Simulation summary

[DFT-PBEsol] FeCu12In3 (P4/mmm, No. 123): density of electronic states g(E) within roughly 0.4 eV on either side of the Fermi level = 0.447 states/eV per atom, degree of spin polarisation around EF = -34.05 %, maximum spin magnetic moment on a single atom = 2.580 Bohr magnetons
[DFT (r2SCAN)] ScMn2Ga5 (I4/mmm, No. 139), magnetic moments reversed on every other (101) plane: density of electronic states g(E) within roughly 0.4 eV on either side of the Fermi level = 0.584 states/eV per atom, maximum spin magnetic moment on a single atom = 3.248 Bohr magnetons
[r2SCAN+D3(BJ)] Ti4SeS3Te4 (Cm, No. 8): density of electronic states g(E) within roughly 0.4 eV on either side of the Fermi level = 0.361 states/eV per atom
[HISS+SOC] CoPtIr2Ge2Si6 (Pm, No. 6): density of electronic states g(E) within roughly 0.4 eV on either side of the Fermi level = 0.215 states/eV per atom
[r2SCAN+rVV10] MgWSe4 (P2/c, No. 13): density of electronic states g(E) within roughly 0.4 eV on either side of the Fermi level = 0.235 states/eV per atom
[HSE06+D3(BJ)] VMo3Se7Te (P3m1, No. 156): density of electronic states g(E) within roughly 0.4 eV on either side of the Fermi level = 0.082 states/eV per atom, degree of spin polarisation around EF = 30.29 %, maximum spin magnetic moment on a single atom = 1.308 Bohr magnetons
[DFT (LDA)] Ca2PdPt5Al4 (Cmmm) (remark: doubtful): density of electronic states g(E) within roughly 0.4 eV on either side of the Fermi level = 0.262 states/eV per atom
[DFT (r2SCAN)] Zr3Hf2TiGe2P (Ama2, No. 40): density of electronic states g(E) within roughly 0.4 eV on either side of the Fermi level = 0.398 states/eV per atom, E_rel (reference: Amm2 ordering, 67% unlike pairs) = 3.591 meV per atom
[DFT-PBEsol] Ta2OsIr2NiZn2 (C222), P-4m2 order: density of electronic states g(E) within roughly 0.4 eV on either side of the Fermi level = 0.450 states/eV per atom
[hybrid DFT (HSE06)] Ba2Mg4CoPt (Pm, No. 6): density of electronic states g(E) within roughly 0.4 eV on either side of the Fermi level = 0.495 states/eV per atom, degree of spin polarisation around EF = -0.21 %, maximum spin magnetic moment on a single atom = 1.984 Bohr magnetons
[hybrid DFT (HSE06)] Ba3Sr2CaPd3Ag3 (C2, No. 5), biaxially strained by +2% in the (100) plane, cell otherwise fixed: density of electronic states g(E) within roughly 0.4 eV on either side of the Fermi level = 0.437 states/eV per atom, elastic strain energy = 5.129 meV per atom, average in-plane normal stress (+ tensile, − compressive) = 1.218 GPa
[DFT (r2SCAN)] HfZr2PdNi3P4 (Pm): density of electronic states g(E) within roughly 0.4 eV on either side of the Fermi level = 0.294 states/eV per atom
[LAK] Nb3WPt8 (Immm, No. 71): density of electronic states g(E) within roughly 0.4 eV on either side of the Fermi level = 0.415 states/eV per atom
[rev-vdW-DF2] Ga3B5N6Sb2 (Pm): density of electronic states g(E) within roughly 0.4 eV on either side of the Fermi level = 0.149 states/eV per atom
[N12] V2Fe3Co (P6_3/mmc, No. 194): density of electronic states g(E) within roughly 0.4 eV on either side of the Fermi level = 1.485 states/eV per atom, degree of spin polarisation around EF = 7.21 %, maximum spin magnetic moment on a single atom = 0.869 Bohr magnetons
[DFT-PBEsol] Ni5B2 (Cmmm, No. 65), nonmagnetic calculation: density of electronic states g(E) within roughly 0.4 eV on either side of the Fermi level = 0.995 states/eV per atom, E − E(FM start) = 1.88 meV per Ni atom